DFT results

DFT-r2SCAN run on CaV2O6 in C2/m, (110) surface, 3.5 Å film finished: computed smallest direct gap = 2.972 eV
DFT-PBE run on BaMn2P2 in I4/mmm, (101) surface, 10.9 Å film finished: computed band gap = 0.00 eV
GFN1-xTB (tight binding) run on GeSi2 in Cm finished: computed widest gap near the Fermi level = 0.367 eV, computed gap between filled and empty levels = 0.367 eV
DFT-PBE run on Al2AsGa2N3 in #8, N_{i}×, 32-site supercell finished: largest shift of a host atom = 0.692 Å
DFT-r2SCAN run on (001) bcc tantalum surface, 10.0 Å thick finished: work function = 3.78 eV; vs lab value: work function 4.15 eV (single crystal, (001) face)
DFT-PBE run on (11-20) CuPt-ordered In0.5Ga0.5Sb surface in #160, 4.5 Å thick finished: mean distance to the nearest neighbour = 2.701 Å, distance between the film's outermost nuclei = 3.081 Å, shortest distance between two atoms = 2.648 Å
DFT-PBE run on (100) AlAs3In2 surface in #119, 6.4 Å thick finished: electron affinity = 4.61 eV
HSE06@PBE run on (100) Ca2F6Sr surface in #139, 7.8 Å thick finished: electron affinity = 0.89 eV
SCAN run on MnP-type PdGe in Pnma finished: density of states within about 0.4 eV of the Fermi level = 0.271 states/eV per atom
PET-OMat-S (machine-learned potential) run on Ti3WCN in Imm2 finished: lowest optical phonon at the zone centre (negative if imaginary) = 147.0 cm⁻¹
LDA (VWN) run on BaGe3 in P63/mmc finished: density of states within about 0.4 eV of the Fermi level = 0.317 states/eV per atom
DFT-PBEsol run on NbWSi4 in C2/m, (100) surface, 16.0 Å film finished: surface energy = 2.37 J/m²
DFT (LDA) run on (11-20) OSSr2 surface in #166, 4.0 Å thick finished: ionization energy = 3.97 eV
LDA (VWN) run on Pt3S8Sn in #164 finished: computed band gap = 0.18 eV
HSE06@PBE run on Al2As4Ga3InP2 in #6 finished: computed band gap = 1.70 eV
DFT-PBEsol run on (100) ordered Ta0.25Nb0.75N surface in #44, 4.4 Å thick finished: surface energy = 2.84 J/m²
DFT-PBEsol run on cubic boron arsenide, V_{B}×, 54-site supercell (remark: doubtful) finished: net spin moment of the cell = 0.168 μB, largest spin moment on one atom = 0.012 μB
MACE-MPA-0 (machine-learned potential) run on NiPtSi2Ti2 in #26, Ti_{Pt}×, 24-atom simulation cell, with respect to the elemental phases finished: formation energy = 1.46 eV
DFT-PBEsol run on ordered In0.5Ga0.5AlO3 in #8, Sn_{In}, 1 out of 4 finished: substitution energy = 1.27 eV
DFT-PBE run on (010) ordered Sn0.5Si0.5O2 surface in #65, 6.4 Å thick finished: electron affinity = 5.83 eV
DFT (LDA) run on In2BrI in Amm2, (010) surface, 9.3 Å film finished: ionization energy = 5.18 eV
DFT-PBEsol run on AlNbO8ScTa in #8 finished: energy of mixing from Al2TaNbO8 and Sc2TaNbO8 in the Cm structure = 30.56 meV/atom
PET-OMAD-S (machine-learned potential) run on Cu2LiP2 in #139, Cu_{P}×, 25-atom simulation cell, with respect to the elemental phases finished: formation energy = 1.25 eV
PET-OMat-S (machine-learned potential) run on ordered CuIn0.5Al1.5 in #42 finished: shear modulus (Hill average) = 21.41 GPa, Young's modulus (Hill average) = 59.12 GPa
DFT-PBEsol run on (11-20) rhombohedral AlBiO3 surface in #161, 5.4 Å thick finished: surface energy = 0.76 J/m²
DFT-r2SCAN run on (111) face-centered cubic silver surface, 9.6 Å thick finished: density of states within about 0.2 eV of the Fermi level = 0.295 states/eV per atom
DFT-PBEsol run on MgSiO3 in C2/m finished: static dielectric constant = 7.5; vs lab value: MgSiO3 (phase not stated): static permittivity 6 (ceramic, at 1 MHz)
rSCAN run on (0001) hcp magnesium surface, 7.7 Å thick (remark: doubtful: it includes the strain energy of another functional's geometry) finished: surface energy = 0.57 J/m²; vs lab value: Mg (P63/mmc): mean surface energy 0.79 J/m²
DFT-PBEsol run on TaMoSe4 in Cm (remark: doubtful: it includes the strain energy of another functional's geometry) finished: formation energy = -0.77 eV per atom
PET-OMat-S (machine-learned potential) run on (010) silver sulfide surface in #63, 14.8 Å thick finished: surface energy = 0.12 J/m²
HSE06@PBE run on In3GaP4 in Cm, (010) surface, 4.1 Å film finished: electron affinity = 3.38 eV
HSEsol run on (11-20) Al2InP3 surface in #156, 4.0 Å thick finished: ionization energy = 6.33 eV